Simulation summary

[transition-state theory on HSE06-D3(BJ)//r2SCAN+rVV10 (no better than guessing on published processes)] H/Si(100)-(2×1) (1 H per dimer atom) vs a-SiO₂ (OH density 4.1 nm⁻²), initial uptake of SiH3Cl with no inhibitor, precursor at 10 Pa (remark: r2SCAN+rVV10 missed its lab check on sticking probabilities; first steps on ideal surfaces, not a film's selectivity; one patch of a glass that a learned potential made; the slab has a lower form; this approach missed its lab check on selectivity): log10 of the uptake rate on H-terminated Si over that on SiO2 (400 °C) = -5.7, log10 of the uptake rate on H-terminated Si over that on SiO2 (500 °C) = -4.7, log10 of the uptake rate on H-terminated Si over that on SiO2 (600 °C) = -4.0